Simulation summary

According to r2SCAN+U+rVV10, NaNi3O6 in Pmm2 has a ρ_calc of 4.38 g/cm^3 and a signed distance to the hull of all other phases (positive above) of 69 meV per atom.
At the r2SCAN+U+rVV10 level, SnMo2O6 in P42/mnm, #136 shows a ρ_calc of 6.42 g/cm^3 and a signed distance to the hull of all other phases (positive above) of 26 meV per atom.
According to r2SCAN+rVV10, ZnFeAuSe3 in P4/nmm has a ρ_calc of 6.74 g/cm^3, a signed distance to the hull of all other phases (positive above) of 266 meV per atom, an atomization energy per atom of 3.27 eV/atom and a density of states at the Fermi level of 0.29 per eV per atom.
According to r2SCAN+rVV10, Cu2Ga2TaSe5 in P1, #1 has a ρ_calc of 6.54 g/cm^3, a signed distance to the hull of all other phases (positive above) of 76 meV per atom, an atomization energy per atom of 4.18 eV/atom and a density of states at the Fermi level of 0.22 per eV per atom.
At the vdW-DF-cx level, Ac2NI3 in P-1 (no spin) shows a ρ_calc of 6.90 g/cm^3.
According to r2SCAN, TiMoFe4 in F-43m, #216 has a ρ_calc of 7.75 g/cm^3, a signed distance to the hull of all other phases (positive above) of 123 meV per atom, an atomization energy per atom of 4.82 eV/atom and a density of states at the Fermi level of 1.00 per eV per atom.
According to r2SCAN, SrBS3 in P-1, #2 (non-spin-polarized) has a ρ_calc of 2.74 g/cm^3 and an atomization energy per atom of 4.60 eV/atom.
At the r2SCAN level, CsLiMgH4 in P63mc, #186 shows a ρ_calc of 2.66 g/cm^3, a signed distance to the hull of all other phases (positive above) of 27 meV per atom and an atomization energy per atom of 2.25 eV/atom.
At the r2SCAN+rVV10 level, SbBS3 in P213, #198 (non-spin-polarized) shows a ρ_calc of 2.78 g/cm^3 and an atomization energy per atom of 4.05 eV/atom.
According to r2SCAN+U, TiVSiO5 in C2/c, #15 has a ρ_calc of 3.77 g/cm^3 and a signed distance to the hull of all other phases (positive above) of 17 meV per atom.
At the r2SCAN level, CrTh2N3 in Immm, #71 shows a ρ_calc of 10.55 g/cm^3, a signed distance to the hull of all other phases (positive above) of -83 meV per atom, an atomization energy per atom of 6.57 eV/atom and a density of states at the Fermi level of 0.12 per eV per atom. As measured, CrTh2N3 (Immm) has a density of 10.623 g/cm³ (U2CrN3 type, X-ray density).
According to r2SCAN, In2Al in P4/nmm, #129 has a ρ_calc of 6.15 g/cm^3, an atomization energy per atom of 2.77 eV/atom and a density of states at the Fermi level of 0.43 per eV per atom.
According to r2SCAN, Sr3Mo2Al3 in Cmcm has a ρ_calc of 3.76 g/cm^3 and an atomization energy per atom of 3.58 eV/atom.
According to r2SCAN, MgHfVN3 in C2/m, #12 has a ρ_calc of 7.94 g/cm^3, an atomization energy per atom of 6.00 eV/atom and a density of states at the Fermi level of 0.082 per eV per atom.
According to r2SCAN, CsClO4 in Pnma, #62 (non-spin-polarized) has a ρ_calc of 3.32 g/cm^3 and an atomization energy per atom of 2.98 eV/atom. In experiments on CsClO4 (Pnma), the density is 3.33 g/cm³ (277 K).
At the r2SCAN+rVV10 level, NaBi2 in C2/m, #12 shows a ρ_calc of 7.35 g/cm^3, a signed distance to the hull of all other phases (positive above) of 45 meV per atom, an atomization energy per atom of 2.29 eV/atom and a density of states at the Fermi level of 0.07 per eV per atom.